{"compound": "iridium (111) surface with a quarter of its top-layer atoms replaced by nickel", "method": "PBEsol", "remark": "the added element's arrangement is assumed", "d-band centre of top-layer Ir relative to the Fermi level [eV]": -2.12, "d-band centre of top-layer Ni relative to the Fermi level [eV]": -1.50}